Simulation summary

With r²SCAN+U, we obtain for Fe2ZrO5 (Cmcm) (T/K = 600) a phonon thermal conductivity of 3.5 W/m-K, an isotope-pure lattice thermal conductivity (LTC) of 3.5 W/m-K, a κph with boundary scattering for 100 nm grains of 2.6 W/m-K, a phonon thermal diffusivity of 1.1 mm²/s, a volumetric heat capacity at constant volume of 3.10 MJ/(m³ K) and a heat-capacity-weighted relative anharmonic linewidth (% of phonon frequency) of 7.5.
Calculations on cubic BaCl2 (T/K = 300) with r²SCAN+rVV10 yield a phonon thermal conductivity of 4.0 W/m-K, an isotope-pure lattice thermal conductivity (LTC) of 4.0 W/m-K, a κph with boundary scattering for 100 nm grains of 2.6 W/m-K, a phonon thermal diffusivity of 3.2 mm²/s, a volumetric heat capacity at constant volume of 1.24 MJ/(m³ K) and a heat-capacity-weighted relative anharmonic linewidth (% of phonon frequency) of 2.6.
With r²SCAN+rVV10, we obtain for Mg3HgTe4 (P-43m) (at 300 K) a phonon thermal conductivity of 2.2 W/m-K, an isotope-pure lattice thermal conductivity (LTC) of 2.3 W/m-K, a κph with boundary scattering for 100 nm grains of 1.5 W/m-K, a phonon thermal diffusivity of 1.9 mm²/s, a volumetric heat capacity at constant volume of 1.17 MJ/(m³ K) and a heat-capacity-weighted relative anharmonic linewidth (% of phonon frequency) of 1.9.
Calculations on Ba2HfTe2S2 (I4/mmm) (at 600 K) with r²SCAN+rVV10 yield a lattice thermal conductivity along the a axis of 1.8 W/m-K, a lattice thermal conductivity along the b axis of 1.8 W/m-K and a lattice thermal conductivity along the c axis of 0.81 W/m-K.
With r²SCAN, we obtain for Sc6SeO12 (R-3) (T/K = 600) a phonon thermal conductivity of 3.6 W/m-K, an isotope-pure lattice thermal conductivity (LTC) of 3.6 W/m-K, a κph with boundary scattering for 100 nm grains of 3.0 W/m-K, a phonon thermal diffusivity of 1.0 mm²/s, a volumetric heat capacity at constant volume of 3.48 MJ/(m³ K) and a heat-capacity-weighted relative anharmonic linewidth (% of phonon frequency) of 4.4.
With r²SCAN, we obtain for Ba2Sr(BO3)2 (C2/m) (T/K = 300) a lattice thermal conductivity along the a axis of 2.4 W/m-K, a lattice thermal conductivity along the b axis of 1.7 W/m-K and a lattice thermal conductivity along the c axis of 1.6 W/m-K.
Calculations on AlGeS (R-3m) (T/K = 300) with r²SCAN+rVV10 yield a phonon thermal conductivity of 24 W/m-K, an isotope-pure lattice thermal conductivity (LTC) of 25 W/m-K, a κph with boundary scattering for 100 nm grains of 11 W/m-K, a phonon thermal diffusivity of 14 mm²/s, a volumetric heat capacity at constant volume of 1.64 MJ/(m³ K) and a heat-capacity-weighted relative anharmonic linewidth (% of phonon frequency) of 0.60.
With r²SCAN+U, we obtain for BiCoRuO6 (P312) (T/K = 300) (remark: metallic, and in good metals electrons carry most of the heat; the lattice part leaves out scattering by electrons, so may be too high) a lattice thermal conductivity along the a axis of 5.3 W/m-K, a lattice thermal conductivity along the b axis of 5.3 W/m-K and a lattice thermal conductivity along the c axis of 4.0 W/m-K.
Calculations on Y2HfS5 (Pnma) (at 300 K) with r²SCAN yield a phonon thermal conductivity of 3.3 W/m-K, an isotope-pure lattice thermal conductivity (LTC) of 3.4 W/m-K, a κph with boundary scattering for 100 nm grains of 2.3 W/m-K, a phonon thermal diffusivity of 1.8 mm²/s, a volumetric heat capacity at constant volume of 1.87 MJ/(m³ K) and a heat-capacity-weighted relative anharmonic linewidth (% of phonon frequency) of 1.7.
Calculations on brownmillerite Sr2ScGaO5 (T/K = 300) with r²SCAN yield a phonon thermal conductivity of 3.1 W/m-K, an isotope-pure lattice thermal conductivity (LTC) of 3.1 W/m-K, a κph with boundary scattering for 100 nm grains of 2.4 W/m-K, a phonon thermal diffusivity of 1.3 mm²/s, a volumetric heat capacity at constant volume of 2.37 MJ/(m³ K) and a heat-capacity-weighted relative anharmonic linewidth (% of phonon frequency) of 3.3.
With r²SCAN, we obtain for Y4TiSi2O9F6 (Cmcm) (T/K = 300) a lattice thermal conductivity along the a axis of 4.4 W/m-K, a lattice thermal conductivity along the b axis of 3.9 W/m-K and a lattice thermal conductivity along the c axis of 5.0 W/m-K.
With r²SCAN+rVV10, we obtain for Sr4SbNTe (Cmcm) (T/K = 300) a lattice thermal conductivity along the a axis of 2.4 W/m-K, a lattice thermal conductivity along the b axis of 1.3 W/m-K and a lattice thermal conductivity along the c axis of 2.4 W/m-K.